Q: What does r²SCAN+rVV10 give for the band of the wag of SiH2 bonded to C and Si (mixed with the rock of CH3 bonded to Si; Si-C stretch of CH3 bonded to Si; one mode per cell) at the reacting site after the step SiH3CH3(g) → SiH2CH3* + H* (at an adatom and the nearest rest atom (bare Si and bare Si)) on clean Si(111)-2×2 with adatoms (1.5 nm² cell) (remark: the product may have lower forms)?
A: The harmonic frequency is 676 cm^-1 and the harmonic freq. (deuterated, H → D) is 502 cm^-1.

Q: What does rev-vdW-DF2 with spin-orbit coupling give for an antiparallel bilayer of HfSe2 in AbC AcB stacking (at -2% biaxial strain, sites lettered from the bottom, anions in capitals) (remark: not checked against measurements; rough, as the gap is nearly or fully closed; a negative gap means that bands overlap)?
A: The theoretical band gap is -0.01 eV.

Q: What does r²SCAN with a full core hole give for an O atom (neighbours Ga at 1.82 Å (which has 4 O), In at 2.15 Å (6 O), In at 2.18 Å (5 O)) in amorphous InGaZnO4 of low density (5.24 g/cm³) (defect-free, quenched sample 4, 1 eV broadening, energy scale calibrated to ZnO's measured peak) (remark: such values missed their lab check; a learned potential made the glass)?
A: The O K-edge onset energy (σ = 0.25 Mb) is 531.89 eV, the O K-edge absorption centroid position in the 528–548 eV window is 538.57 eV, the position of the 1st of 3 absorption peaks at the O K edge is 533.8 eV, the position of the 2nd of 3 oxygen K-edge absorption peaks is 536.9 eV and the O K-edge photoabsorption peak location (no. 3 of 3) is 544.5 eV.

Task: estimate the r2SCAN result for S at the coincidence boundary between Cu (001) and TiN (001) (one solute atom per 0.83 nm², matched at 13:9 surface cells, rotated by 33.7°, TiN strained by 1.5% and 1.5%) (remark: not checked against measurements; an idealized interface, with no sites tried inside the TiN).
Answer: energy change on moving the solute from a substitutional site in bulk Cu to the most stable segregation site -1.49 eV

Task: estimate the r2SCAN result for an extra Pt atom in amorphous W2N (relaxed from the largest voids, mean over sites) (remark: a learned potential made the glass).
Answer: net Bader charge on Pt at the saddle point of the lowest-barrier jump -0.70 e, atoms-in-molecules (AIM) volume of Pt at the saddle of the easiest diffusion jump 19.6 Å^3, μ(Pt) at the saddle point, lowest-barrier hop 0.0 μ_B and closest-atom distance from Pt at the transition state of the lowest-barrier diffusion hop 2.19 angstrom

Q: What does PBEsol give for the band of the torsion of CH3 bonded to Si (one mode per cell) at the reacting site after the step O-H* + SiMe2(NMe2)2 → O-SiMe2(NMe2)* + HNMe2 on hydroxylated m-HfO2(-111) (2.3 terminal OH and 2.3 μ-OH per nm²) (1.3 nm² cell) (remark: such values missed their lab check in r2SCAN+rVV10; the product may have lower forms; less sure, as it couples to atoms that were held)?
A: The harmonic frequency is 301 cm^-1.

Q: What does transition-state theory on rev-vdW-DF2 with r²SCAN+rVV10's prefactor give for a single fluorine adatom on a bare TiN(100) surface (remark: the same calculation in r2SCAN+rVV10 missed its lab check on barriers)?
A: The single-path hopping rate in the most favorable direction at 25 °C is 0.023 s⁻¹, the single-path hopping rate in the most favorable direction at 100 °C is 17 s⁻¹, the single-path hopping rate in the most favorable direction at 250 °C is 30000 s⁻¹ and the single-path hopping rate in the most favorable direction at 400 °C is 1.9e+06 s⁻¹.

Q: What does RPBE//rev-vdW-DF2 give for the reaction NiO(dmap)* → NiO* + dmap* on Ni(111) (dmap: 1-dimethylamino-2-propoxide) (remark: this method puts whole depositions too far uphill)?
A: The reaction energy with each species adsorbed separately is 1.03 eV.

Q: What does r2SCAN give for the interface formed by the (0001) surface of hcp ruthenium and the (111) surface of fcc rhodium (listed from the bottom up, strained by up to 0.3%, close-packed rows parallel) (remark: an idealized interface)?
A: The interlayer separation d (lower Ru/upper Rh) is 2.16 angstrom and the minimum Ru-Rh distance between the bottom Ru layer and the top Rh layer is 2.66 angstrom.

Q: What does HSE06 on r²SCAN geometries give for a Zn atom (neighbours O at 1.97, 2.02, 2.07 and 2.08 Å; H at 1.70 Å; nearest metal Zn at 2.76 Å; 1.7 Å from the defect) at an O vacancy holding two H (charge +1; as two H on metals; the missing O was bonded to 3 In; nearest metals In at 2.1 Å, In at 2.1 Å, In at 2.2 Å, Zn at 3.3 Å and Zn at 3.4 Å) in amorphous oxide of In and Zn in the atomic ratio 5:1 (remark: a learned potential made the glass; the structure isn't a minimum in HSE06; this form is never the stable one in HSE06)?
A: The l = 0 component of the spin population in the atom's PAW augmentation sphere is -0.013 electrons, the p-projected spin density integrated over the atomic PAW sphere is 0.007 electrons and the nd↑ − nd↓ in the atom's PAW sphere is 0.070 electrons.

Task: estimate the HISS result for the H_i defect in zinc-blende Si0.5Ge0.5 in F-43m, cubic (an ordered alloy, net spin 1 μB at charge 0 and 0 μB at charge -1) (remark: one charge is never the lowest (negative U); other motions may carry the capture; such barriers missed their lab check, and real ones can be far lower).
Answer: non-radiative hole-capture barrier by Marcus theory, starting from charge state -1 0.02 eV

Q: What does r2SCAN give for Cl on O's site next to Cl on O's site in α-Al2O3 in R-3c (charge 0) (remark: leaves out electrons in basins with no nucleus)?
A: The Bader charge of one Al atom 1.6 Å from the defect center is 2.07 e, the Bader charge of one O atom 1.9 Å from the defect center is -1.70 e, the O QTAIM charge (single atom, 2.3 Å from the defect centre, lower-valued of 2 site types there) is -1.70 e, the q_Bader(O) for one atom 2.3 Å from the defect center (higher of 2 distinct values at this distance) is -1.63 e, the Bader charge of one O atom 2.4 Å from the defect center is -1.70 e and the Bader charge of one Al atom 2.6 Å from the defect center is 2.49 e.